First-principles data

Task: estimate the r2SCAN result for NiAl(110)/WC-type TaN(0001) CSL heterointerface (Ta-terminated TaN) with interstitial N (solute coverage 1 atom per 1.51 nm², 13:20 coincidence cell, 16.1° rotation, TaN strained 1.5% and -0.6%) (remark: this method missed its lab check; an idealized interface, with no sites tried inside the TaN; the host has moments that may be an artifact; the conductor would break within itself first).
Answer: Rice-Wang embrittlement energy per solute atom, signed negative for embrittlers and positive for cohesion enhancers, solute ending up on the NiAl fracture surface 1.02 eV and change in Griffith work of interfacial separation due to the solute, per unit area, solute on the NiAl free surface after cleavage 0.11 J m⁻²

Q: What does HSE06 give for Na_i in ZrSiO4 (zirconium(IV) silicate) in #141?
A: The nearest-neighbour Na–O distance, charge state +1 is 2.01 Å and the nearest-neighbour Na–O distance, charge state 0 is 2.03 Å.

Task: estimate the PBE0-D3(BJ)//ωB97X-D3(BJ) result for GeCl3⁺ formation from gas-phase GeCl3I (e⁻ + GeCl3I → GeCl3⁺ + I + 2e⁻) (remark: not checked against measurements).
Answer: thermochemical reaction threshold ΔE(0 K) 11.04 eV

Task: estimate the optB88-vdW//r2SCAN+rVV10 result for the reaction Hf(NMe2)4 → Hf(NMe2)3* + NMe2* (Hf(NMe2)4 = tetrakis(dimethylamido)hafnium) at a full inhibitor layer of 1-hexyne (bound by BuCCH → C6H9* + ½ H2; 6.1 per nm²) on bare (111) face of copper (1.48 nm² of surface per supercell) (remark: not checked against measurements; a surface atom is drawn up, over an unknown barrier; from a constrained structure, not a true saddle; its electronic state is in doubt).
Answer: ΔE‡ relative to the separated reactants 3.23 eV and transition-state energy relative to the adsorbed state 3.88 eV

Q: What does B2GP-PLYP-D3(BJ)//ωB97X-D3(BJ) give for the gas-phase dissociative electron attachment e⁻ + n-C6H14 → CH3CHCH2CH2CH2CH3 + H⁻ (parent molecule: hexane) (remark: not checked against measurements)?
A: The thermochemical reaction threshold ΔE(0 K) is 3.57 eV.

Task: estimate the transition-state theory on r2SCAN+rVV10 result for the reaction [C6H6N]* + WF6 → F* + [C6H6N]WF5 at a full inhibitor layer of aniline (bound by aniline + OH* → C6H6N* + H2O; 4.5 per nm²), less one molecule per cell, on amorphous Al2O3 surface with an OH density of 7.2 nm⁻² (A = 1.11 nm², P = 10 Pa) (remark: not checked against measurements; from a constrained structure, not a true saddle; one patch of a glass that a learned potential made; the slab has a lower form; with estimated vibrations).
Answer: base-10 logarithm of the per-site net rate in s⁻¹ at 250 °C, assuming no competing reactions -7.4, base-10 logarithm of the per-site net rate in s⁻¹ at 400 °C, assuming no competing reactions -5.9 and base-10 logarithm of the per-site net rate in s⁻¹ at 550 °C, assuming no competing reactions -4.9

Task: estimate the ωB97M-V//ωB97X-D3(BJ) result for gaseous Hnacnac (name: N,N'-dimethyl-2,4-pentanediimine (enamine)).
Answer: C(2p) character of the hole left by vertical ionisation 48 %, N(2p) character of the hole left by vertical ionisation 44 %, H(1s) character of the hole left by vertical ionisation 6 % and RMS radius of the vertically ionized orbital 1.9 Å

Q: What does PBE0-D3(BJ)//ωB97X-D3(BJ) give for gaseous HfCl(NMe2)3 (name: chlorotris(dimethylamido)hafnium) (remark: not checked against measurements)?
A: The ionization energy without geometry relaxation is 7.82 eV and the adiabatic ionisation energy is 7.25 eV.